Computed values

compound; symmetry; case; method; electron affinity χ [eV]; experimental value
rhombohedral In2 O3(11-20) surface; R-3; film thickness 5.5 Å; PBEsol; 5.39; In2 O3 (Ia-3): electron affinity 4.5 eV
Al3As2Sb; Pmn21; (100) surface, 12.4 Å film; HSE06; 4.08; -